Computed values

formula & space group & method & result \\
\hline
TiV2SSe5 & P3m1 & r2SCAN+SOC & DOS near E$_{F}$ (about ±0.2 eV) 0.441 states/eV per atom; largest single-site spin moment (m$_{max}$) 1.343 μ_B; maximum absolute site-resolved orbital moment m$_{orb}$ 0.025 μ_B \\
CaInBr6 & Fm-3m & LDA & DOS near E$_{F}$ (about ±0.2 eV) 0.917 states/eV per atom; Voigt–Reuss–Hill shear modulus 7.04 GPa; Young's modulus (Voigt–Reuss–Hill average) 19.47 GPa; C11 70.66 GPa; C12 6.12 GPa; C44 0.52 GPa \\